DFT results

At the PBEsol+SOC level, the (101) CeSbTe surface (P4/nmm) (slab thickness = 7.8 Å) shows an E_surf of 0.8 J/m2.
According to HSE06 hybrid DFT, a Cd dopant on a Ti site in B1 TiC (substituted fraction x = 1/16) has an energy of substitution of 8.3 eV.